r²SCAN+rVV10 predicts that rhombohedral ScCoLi2O4 (R-3m, rhombohedral) has a density of 4.24 g/cm³, an energy above competing phases of 78 meV/atom and a cohesive energy of 5.45 eV/atom.